First-principles data

Within HISS, the As_O defect in monoclinic hafnia (O site with Hf coordination number 4 and average bond distance 2.20 Å, supercell moment 1 μB for charge +4, 0 μB for charge +3) (remark: it has rearranged away from the named sites; one charge is never the lowest (negative U); an unsure charge correction; such values missed their lab check) is found to have a vertical transition energy for radiative electron capture, initial charge state +4 of 3.61 eV and a vertical optical transition energy for electron ionization at q = +3 of 5.58 eV.